Computed values

Calculations on Ba2Pb2Al2O7 in P-3m1, no. 164 with hybrid DFT (HSE06) yield a volume of 16.9 Å³/atom.